DFT results

crystal  method  valence offset (film less substrate) [eV]  conduction offset (film less substrate) [eV]
F-43m BeTe(110) on C2 BaTi2O5(10-1)  r2SCAN+rVV10 with HSE06 band edges  3.11  1.92